DFT results

Formula; System; Functional; Remark; Result
MgO with a hydroxylated (111) face carrying bridging OH at an areal density of 13.1 nm⁻²; "surface O atom (bonded to H, and to O of the adsorbate; donating an H bond to O; 1.4 Å above the adsorbate-free surface's top heavy atom) beside reacted atomic O (turned into HO2 (with OH from the slab, on Mg)), coverage 1.09 per nm²"; HSE06 ΔSCF on r2SCAN+rVV10 geometries; "other products may be lower; less sure, as electrons probably drifted into a level that the hole pulls down"; "O 1s core-level binding energy (CLBE, from the surface's pre-adsorption vacuum level, aligned to one measured peak) 536.33 eV; O 1s binding energy shift relative to the substrate peak 4.24 eV"
α-cristobalite SiO2(101) surface with 2.4 OSi(CH3)3 and 2.4 OH groups per nm²; "O atom (in CH2O2; bonded to C, and to Si of the surface; accepting an H bond from O) of reacted HCOOH (turned into C2H5O2 (with CH3 from the slab, on Si)), coverage 0.61 per nm²"; HSE06 ΔSCF on r2SCAN+rVV10 geometries; "its lab check passed, but had no case like this; one of several forms of this termination; other products may be lower"; "O 1s core-level binding energy (CLBE, from the surface's pre-adsorption vacuum level, aligned to one measured peak) 536.98 eV; O 1s binding energy shift relative to the substrate peak -0.25 eV"
amorphous InGaZnO4 bearing 6.9 OH groups per square nanometer; "surface O atom (bonded to Ga and In; accepting an H bond from N; 0.4 Å below the adsorbate-free surface's top heavy atom) beside reacted Ta(NMe2)5 (turned into C10H31N5Ta (with H from the slab, on Ga and O)), coverage 0.86 per nm²"; r2SCAN ΔSCF on r2SCAN+rVV10 geometries; "its lab check passed, but had no case like this; one small patch, and a learned potential made the glass; the surface is metastable, as it has a lower form; other products may be lower"; "O 1s core-level binding energy (CLBE, from the surface's pre-adsorption vacuum level, aligned to one measured peak) 534.26 eV; O 1s binding energy shift relative to the substrate peak -0.29 eV; initial-state contribution to the substrate-referenced oxygen 1s binding-energy shift -0.50 eV; final-state (screening) contribution to the O 1s binding energy shift from the substrate line 0.21 eV"
amorphous Al2O3 on β-Ga2O3(-201); mean line of the regular O atoms inside the β-Ga2O3 in a stack; HSE06 ΔSCF; "one small model of the interface; the glass has partly ordered"; core-level O 1s binding energy (from the valence band maximum of β-Ga2O3, calibrated to one measured line) 527.69 eV
clean NiAl(110) slab; O atom (bonded to C, and to Al of the surface) of intact adsorbed HCOOH, coverage 1.08 per nm²; r2SCAN ΔSCF on r2SCAN+rVV10 geometries; its lab check passed, but had no case like this; binding energy of the O 1s photoemission line (zero at the Fermi level, calibrated using one measured line) 530.61 eV
hydroxylated α-Al2O3(0001), with 15.3 bridging OH per nm²; "surface O atom (bonded to 2 Al, and to Zr of the adsorbate; accepting an H bond from O; level with the adsorbate-free surface's top heavy atom) beside the adsorbed product of the step O-H* + Zr(NMe2)4 → O-Zr(NMe2)3* + HNMe2, coverage 0.73 per nm²"; r2SCAN ΔSCF on r2SCAN+rVV10 geometries; "its lab check passed, but had no case like this; the product may have lower forms"; "O 1s core-level binding energy (CLBE, from the surface's pre-adsorption vacuum level, aligned to one measured peak) 533.51 eV; O 1s binding energy shift relative to the substrate peak -0.73 eV; initial-state contribution to the substrate-referenced oxygen 1s binding-energy shift -0.47 eV; final-state (screening) contribution to the O 1s binding energy shift from the substrate line -0.26 eV"
gaseous pentacarbonyliron (Fe(CO)5); "O atom (bonded to C; the higher in binding energy of 2 such; one of 2 alike), isolated molecule"; RPBE ΔSCF on r2SCAN+rVV10 geometries; -; "vacuum-referenced O 1s core-level binding energy calibrated against one experimental peak 540.11 eV; oxygen 1s core-electron binding energy shift (ΔCEBE) from O bonded to 2 H in gaseous H2O 0.21 eV"
Si(100)-(2×1) with one OH and one H coadsorbed on each dimer in a non-alternating arrangement along the row; "O atom (in C2HF3O2; bonded to H and C) of reacted CF3COOH (inserted into a surface Si-Si bond), coverage 0.85 per nm²"; r2SCAN ΔSCF on r2SCAN+rVV10 geometries; other products may be lower; O 1s core-level binding energy (CLBE, from the surface's pre-adsorption vacuum level, aligned to one measured peak) 537.73 eV
bare m-HfO2(001) surface; "surface O atom (bonded to 2 Hf, and to C of the adsorbate; level with the adsorbate-free surface's top heavy atom) beside intact adsorbed acetic acid, coverage 0.95 per nm²"; PBEsol ΔSCF on r2SCAN+rVV10 geometries; "its lab check passed, but had no case like this; the surface is metastable, as it has a lower form; at best metastable, as a reacted form is lower; a bond of the surface opens"; "O 1s core-level binding energy (CLBE, from the surface's pre-adsorption vacuum level, aligned to one measured peak) 537.44 eV; O 1s binding energy shift relative to the substrate peak 1.25 eV"
TaN(100) (cubic, clean, distorted); O atom (bonded to H and O, and to Ta of the surface) of intact adsorbed H2O2, coverage 0.65 per nm²; PBEsol ΔSCF on r2SCAN+rVV10 geometries; "its lab check passed, but had no case like this; the thin slab distorts; the surface is metastable, as it has a lower form; the slab is probably too thin, so it may be 0.4 eV off; at best metastable, as a reacted form is lower"; binding energy of the O 1s photoemission line (zero at the Fermi level, calibrated using one measured line) 533.73 eV
adsorbate-free (111) surface of CoSi2 with Si/Co/Si as its top three atomic layers; "O atom (bonded to C; O-C 1.18 Å) of intact adsorbed CoCp(CO)2, coverage 0.91 per nm²"; r2SCAN ΔSCF on r2SCAN+rVV10 geometries; "its lab check passed, but had no case like this; partly dissociated, with a bond stretched by over 18%"; binding energy of the O 1s photoemission line (zero at the Fermi level, calibrated using one measured line) 531.14 eV
bare (111) slab of bixbyite-phase Y2O3; "O atom (in ClMoO2; bonded to Mo) of reacted MoO2Cl2 (split into ClMoO2 (on O and Y) and Cl (on Y)), coverage 0.52 per nm²"; r2SCAN ΔSCF on r2SCAN+rVV10 geometries; "its lab check passed, but had no case like this; other products may be lower"; "O 1s core-level binding energy (CLBE, from the surface's pre-adsorption vacuum level, aligned to one measured peak) 535.51 eV; O 1s binding energy shift relative to the substrate peak 1.70 eV; initial-state contribution to the substrate-referenced oxygen 1s binding-energy shift 1.86 eV; final-state (screening) contribution to the O 1s binding energy shift from the substrate line -0.16 eV"
fluorinated hexagonal La2O3(0001), with 15.0 F per nm²; -; r2SCAN ΔSCF on r2SCAN+rVV10 geometries; "its lab check passed, but had no case like this; one of several forms of this termination; the surface is metastable, as it has a lower form; the substrate's O line converged slowly"; EB(O 1s) (interior site ~6 Å deep, E_vac = 0, calibrated to one experimental line) 534.39 eV
bare Ru(0001); O atom (bonded to O, and to Ru of the surface) of intact adsorbed O2, coverage 0.99 per nm²; PBEsol ΔSCF on r2SCAN+rVV10 geometries; at best metastable, as a reacted form is lower; binding energy of the O 1s photoemission line (zero at the Fermi level, calibrated using one measured line) 530.50 eV
monoclinic HfO2(010) between TiN(001) electrodes with 3.7 more O per nm²; "O atom (bonded to 3 Hf at 2.08 to 2.27 Å; 2.3 Å from the defect's centre; 4.7 Å into the monoclinic HfO2(010) from the electrode's outer plane) at an O vacancy (4.3 Å into the monoclinic HfO2(010) from the electrode's outer plane) in a stack"; PBEsol ΔSCF on r2SCAN geometries; "atoms' shifts narrowly missed their lab check; one small model of the interface; includes a wider rearrangement of the stack; the oxide's binding energies are probably too high"; oxygen 1s photoelectron binding energy Eb below the Fermi level, calibrated to one experimental reference line 530.93 eV
bare bixbyite In2O3(111); "surface O atom (bonded to 3 In; 0.5 Å below the surface's top heavy atom; one of 6 alike)"; HSE06 ΔSCF on r2SCAN+rVV10 geometries; -; "vacuum-referenced O 1s core-level binding energy calibrated against one experimental peak 534.90 eV; O 1s binding energy shift relative to the substrate peak 0.00 eV"
hydroxylated monoclinic ZrO2(-111), with 4.5 bridging OH per nm²; "surface O atom (bonded to H and Zr; accepting an H bond from N; 0.4 Å above the adsorbate-free surface's top heavy atom) beside intact adsorbed SiMe3(NHSiMe3), coverage 0.75 per nm²"; HSE06 ΔSCF on r2SCAN+rVV10 geometries; "its lab check passed, but had no case like this; a bond of the surface opens"; "O 1s core-level binding energy (CLBE, from the surface's pre-adsorption vacuum level, aligned to one measured peak) 535.47 eV; O 1s binding energy shift relative to the substrate peak 0.84 eV"